Calculated properties

With PBEsol on HSE06 geometries, we obtain for the silicon–vacancy pair (V_C–Si_C) in cubic diamond (carbon) (charge 0, spin 1, about D3d symmetry, nucleus: C with 4 C at 1.52 to 1.55 Å, 1.52 Å from the atom with the most spin, mean of 12 alike) an isotropic ¹³C hyperfine coupling constant of -1.30 MHz, a b(¹³C) (where A∥ = a + 2b) of 0.98 MHz and a Voronoi spin population of the atom of 0.013 electrons. With PBEsol on HSE06 geometries, we obtain for S on C's site next to Ti on Si's site in 4H-SiC (space group P63mc) (4H polytype, charge +1, spin 1/2, on the quasi-cubic site of C and the quasi-cubic site of Si, about Cs symmetry, nucleus: C with 3 Si at 1.83 to 1.87 Å and 1 Ti at 1.97 Å, 1.97 Å from the atom with the most spin) (remark: not fully relaxed) an isotropic ¹³C hyperfine coupling constant of -6.94 MHz, a b(¹³C) (where A∥ = a + 2b) of 0.62 MHz and a Voronoi spin population of the atom of -0.003 electrons.